Pt5AlSn in #123, V(Al) (q = 0), 28-site supercell, all Δμ = 0 relative to the elemental phases | LDA (remark: doubtful: it includes the strain energy of another functional's geometry) | ΔEf: 5.01 eV